crystal & case & method & remark & result \\
\hline
the reaction H2O* + I* → HI* + OH* on Mo(110) & - & r2SCAN+rVV10//rev-vdW-DF2 & not checked against measurements & reaction energy with each species adsorbed separately 1.08 eV \\
reaction cyclo[C(CH2CH3)CH2CH2CHCH]* → EtCpH* + H* on Ru(10-11) & EtCpH: 1-ethylcyclopentadiene & rev-vdW-DF2 & not checked against measurements & reaction energy with each species adsorbed separately -0.60 eV \\
amorphous Si3N4 with 4.3 F and 4.3 NH per nm² & etch step (*N)3SiF + F2(g) → (*N)2SiF2 + *NF (F2 breaking the Si-N back bond), at the Si that starts bonded to F at 1.58, N at 1.73, N at 1.77 and N at 1.80 Å, whose 1.80 Å bond breaks, 1.16 nm² cell & RPBE//r2SCAN+rVV10 & not checked against measurements; its edge-sharing tetrahedra may be unusually reactive; one patch of a glass that a learned potential made; one site of one small amorphous model; the surface is metastable, as it has a lower form & ΔE (separated reactants → product) -3.29 eV \\
step with initial state CN* and final state C* + N* on Rh (211) & - & r2SCAN+rVV10//rev-vdW-DF2 & not checked against measurements; the slab's lower magnetic state isn't used & reaction energy with each species adsorbed separately -0.15 eV \\
otherwise clean Si(001)-2×1 & reaction SiHCl* → SiH* + Cl* (decomposition of an adsorbed fragment; the group's Cl moves to a surface Si atom that is two bonds from its site) bridging the two atoms of one dimer (Si and Si), 2.36 nm² cell & r2SCAN+rVV10 & not checked against measurements & Δ$_r$E 0.04 eV \\
decomposition step of surface-bound cyclic C(CHCH)CHCHCHCH to cyclic C(CHC)CHCHCHCH plus adsorbed H on Ir(111) & - & r2SCAN+rVV10//rev-vdW-DF2 & not checked against measurements & reaction energy with each species adsorbed separately 0.03 eV \\
the reaction WCl5* → WCl4* + Cl* on W(110) & - & rev-vdW-DF2 & this method puts whole depositions too far uphill & reaction energy with each species adsorbed separately -0.87 eV \\
hydrogenated amorphous silicon carbide (SiC:H) with 42% H (modelled as Si40C44H60) & reaction Si-H + HF → Si-F + H2 of one molecule with one Si-H bond, lowest found in a search over such bonds & PBE0-D3(BJ) on r2SCAN+rVV10 geometries & the same calculation in r2SCAN+rVV10 missed its lab check on reaction energies; the glass is a bond-switching model & reaction energy ΔE (from the isolated molecule and bare glass, byproduct released as gas, negative if favorable) -1.34 eV \\